Si3CGe2 [Cm], neutral Si vacancy (site 2 of 3), 36-atom cell, from the pure elements by PBEsol → formation energy 2.74 eV
PtCu2 [I4_1/amd], (110)-oriented surface, 7.8 Å film by PET-OMat-S (machine-learned potential) → surface formation energy 1.79 J/m^2
Co3Pd [P4/mmm], neutral Pd vacancy, 32-atom cell, Co-rich by PET-OMat-S (machine-learned potential) → formation energy 1.57 eV
In2GeSTe2 [P3m1] by r2SCAN → B0 30 GPa
BeCd3Te4 [P-43m], Ga-on-Cd substitution, 1 in 12 by PET-OMat-S (machine-learned potential) → energy of substitution 0.76 eV
ZrTi2N3 [P-3m1], neutral Ti vacancy (site 3 of 3), 48-atom cell by GAM → density of electronic states g(E) within roughly 0.4 eV on either side of the Fermi level 0.377 states/eV per atom
Ru2AgCuNi2 [Pm] by HSE06 → density of electronic states g(E) within roughly 0.4 eV on either side of the Fermi level 0.379 states/eV per atom, spin polarisation of the electronic states near the Fermi level -36.42 %, maximum spin magnetic moment on a single atom 1.927 μB
V2CGe MAX phase, (11-20)-oriented surface, 5.9 Å film by r2SCAN → average nearest-neighbor distance ⟨dNN⟩ 2.111 Å, film thickness t from the outermost nuclear positions 4.710 Å, separation of the closest pair of atoms 1.932 Å